Q: What does r²SCAN on r²SCAN+rVV10 geometries give for the reaction Si-N + H2 → Si-H + H-N of one molecule with one Si-N bond in amorphous Hf2Si2O5N2 (at one 1.78 Å bond picked for a low product, with the attacked Si bonded to 3 O and 1 N, and the leaving N to 3 Si at angles of 116° and 120° to the bond) (remark: the same calculation in r2SCAN+rVV10 missed its lab check on reaction energies; a learned potential made the glass; the search is unsure in glasses with a metal)?
A: The ΔE_r with respect to the isolated gas molecule and the empty glass host (exothermic if < 0) is -1.14 eV.

Task: estimate the r²SCAN+rVV10 result for the ligand transfer F* + SiHCl(CH3)2 → Cl* + SiHF(CH3)2, which hands Cl to the added Zn atom (originally bonded to 5 F) on ZnF₂(110) carrying one additional ZnF₂ formula unit (1.65 nm² cell) (remark: the product has a lower form).
Answer: d(Cl–Zn) of the new bond in the product 2.09 Å

Task: estimate the PBEsol on HSE06 geometries result for Be on the B site next to Al on the B site in h-BN (at the measured lattice, charge +1, spin 1, about C1 symmetry, nucleus: Be with 3 N at 1.55 to 1.58 Å, part of the defect, 1.58 Å from the atom with the most spin).
Answer: isotropic ⁹Be HFCC a_iso 3.05 MHz, axial component b of the beryllium-9 hyperfine tensor (A∥ = A_iso + 2b) -0.58 MHz, ⁹Be nuclear quadrupolar coupling constant C_Q 2.14 MHz and Voronoi atomic spin population ρ 0.009 electrons

Task: estimate the r2SCAN meta-GGA result for Ge on the Y site next to F on the O site in cubic Y₂O₃ in Ia3̄, #206 (charge +2, on the Y site with 6 O at 2.25 to 2.33 Å) (remark: such values missed their lab check).
Answer: initial-state O 1s BE shift vs. pristine bulk (one atom, 3.6 Å from defect center) 0.53 eV, initial-state O 1s BE shift vs. pristine bulk (one atom, 4.1 Å from defect center) 0.51 eV, initial-state O 1s BE shift vs. pristine bulk (one atom, 4.3 Å from defect center) 0.49 eV and initial-state O 1s BE shift vs. pristine bulk (one atom, 4.4 Å from defect center) 0.55 eV